Compound	Space group	System	Method	Density of states within about 0.2 eV of the Fermi level [states/eV per atom]	Mean Fermi velocity [10⁵ m/s]	Energy relative to the unstrained cell [meV/atom]	Shear stress [GPa]
ZrMoCN	P3m1	+4.5% shear strain between [0001] and [11-20]	DFT-PBEsol	0.695	3.215	12.21	7.459